1. Hf2Sn2SSe7 (P3m1): r2SCAN+rVV10 (remark: doubtful: it includes the strain energy of another functional's geometry) energy of formation -1.0 eV/atom